Calculated properties

[r²SCAN+rVV10] (2×1)-reconstructed Si(100) surface with each dimer capped by one NH₂ and one H and all NH₂ on the same side of the row, band of the bend of SiH bonded to three Si (4 modes per cell) at the reacting site before the step N-H* + MoO2Cl2 → N-MoO2Cl* + HCl, 1.2 nm² cell: harmonic vibrational frequency of the band's lowest mode = 604 1/cm, harmonic wavenumber of the highest mode in the band = 627 1/cm
[r²SCAN+rVV10] α-cristobalite SiO₂(101) slab bearing 4.9 NH₂ per square nanometer of surface, band of the umbrella of CH3 bonded to C (3 modes per cell) at the reacting site after the step N-H* + Hf(NEtMe)4 → N-Hf(NEtMe)3* + HNEtMe, 1.6 nm² cell (remark: such values missed their lab check in r2SCAN+rVV10; one of several forms of this termination; the product may have lower forms): harmonic vibrational frequency of the band's lowest mode = 1380 1/cm, harmonic wavenumber of the highest mode in the band = 1397 1/cm
[r²SCAN+rVV10] otherwise H-covered Ge(110), band of the bend of GeH bonded to three Ge (6 modes per cell) at the reacting site after the step H2S(g) → SH* + H* (at two bonded surface atoms (bare Ge and bare Ge)), 1.4 nm² cell (remark: the product may have lower forms): harmonic vibrational frequency of the band's lowest mode = 559 1/cm, harmonic wavenumber of the highest mode in the band = 579 1/cm
[r²SCAN+rVV10] β-phase Si₃N₄ (0001) surface with areal densities of 6.0 NH₂/nm² and 6.0 NH/nm², band of the symmetric N-H stretch of hydrogen-bonded NH2 bonded to Si (the lower in wavenumber of 2 such; 2 modes per cell) at the reacting site after the step N-MoF5* + N2H4 → N-MoF4(NHNH2)* + HF (earlier: MoF6 binds at N-H and loses F as HF; one surface proton had also moved), 1.5 nm² cell (remark: such values missed their lab check in r2SCAN+rVV10; the product may have lower forms): harmonic vibrational frequency of the band's lowest mode = 3460 1/cm, harmonic wavenumber of the highest mode in the band = 3469 1/cm, harmonic IR band position for out-of-plane polarization = 3462 1/cm, ν̃_harm for in-plane polarised light = 3468 1/cm
[r²SCAN+rVV10] hydroxylated monoclinic HfO2(-111), with 2.3 terminal OH and 2.3 bridging OH per nm², band of the rock of CH3 bonded to C (mixed with the twist of CH2 bonded to C and S; C-C stretch of CH3 bonded to C; the higher in wavenumber of 2 such; 2 modes per cell) at the reacting site after the step OH* + EtSH → SEt* + H2O, 1.3 nm² cell (remark: such values missed their lab check in r2SCAN+rVV10; the product may have lower forms): harmonic vibrational frequency of the band's lowest mode = 1044 1/cm, harmonic wavenumber of the highest mode in the band = 1064 1/cm
[r²SCAN+rVV10] hydroxylated bixbyite In2O3(111), with 3.4 bridging OH per nm², band of the symmetric C-H stretch of CH3 bonded to Si (3 modes per cell) at the reacting site after the step O-H* + SiMe3(NMe2) → O-SiMe3* + HNMe2, 1.8 nm² cell (remark: such values missed their lab check in r2SCAN+rVV10; noisy force constants; the product may have lower forms): harmonic vibrational frequency of the band's lowest mode = 2966 1/cm, harmonic wavenumber of the highest mode in the band = 2999 1/cm
[r²SCAN+rVV10] hydroxylated α-Al₂O₃(11̄02) slab bearing 4.1 terminal and 4.1 bridged OH per square nanometer of surface, band of the Al-O stretch of OH bonded to Al (mixed with the motion of the slab's own bonds; 5 modes per cell), 1.2 nm² cell (remark: such values missed their lab check in r2SCAN+rVV10): harmonic vibrational frequency of the band's lowest mode = 673 1/cm, harmonic wavenumber of the highest mode in the band = 686 1/cm
[r²SCAN+rVV10] bare AlN(10-10), band of the antisymmetric deformation of CH3 bonded to N (mixed with the umbrella of CH3 bonded to N; the lower in wavenumber of 2 such; 2 modes per cell) at the reacting site after the step SiMe3(NMe2) → SiMe3* + NMe2*, 0.9 nm² cell (remark: the product may have lower forms): harmonic vibrational frequency of the band's lowest mode = 1424 1/cm, harmonic wavenumber of the highest mode in the band = 1433 1/cm